Within MACE-MPA-0 (machine-learned potential), Pt3CaB in #187 is found to have a lowest optical phonon at the zone centre (negative if imaginary) of 74.86 cm⁻¹.

Sc4SbTe4 in #12 (uniaxial [001] strain of -1%) was studied in GGA-PBEsol, where its lowest optical phonon at the zone centre (negative if imaginary) equals 61.28 cm⁻¹.

Mo2Ti3Ge3C8 in #156 (at the lattice parameters of Ti3Mo2Si3C8) was studied in PET-OMAD-S (machine-learned potential), where its lowest optical phonon at the zone centre (negative if imaginary) equals 30.90 cm⁻¹.

GaAlTe3 in #9 was studied in r²SCAN, where its lowest optical phonon at the zone centre (negative if imaginary) equals 37.31 cm⁻¹.

Within GGA-PBEsol, Ba3OSe2 in P-3m1 is found to have a lowest optical phonon at the zone centre (negative if imaginary) of 49.36 cm⁻¹.

Within MACE-MPA-0 (machine-learned potential), Hg4Mg3S5Se2 in #160 is found to have a lowest optical phonon at the zone centre (negative if imaginary) of 18.51 cm⁻¹.

NbSn3S2Se6 in P3m1 was studied in r2SCAN+D3(BJ), where its lowest optical phonon at the zone centre (negative if imaginary) equals -80.59 cm⁻¹.

TlLa2MgN in #123 was studied in HSE, where its lowest optical phonon at the zone centre (negative if imaginary) equals 40.12 cm⁻¹.